Calculated properties

NbSe₂IBr (space group P1̄)
functional: r2SCAN-L
remark: doubtful
hole effective mass (harmonic mean over directions): 1.617 m₀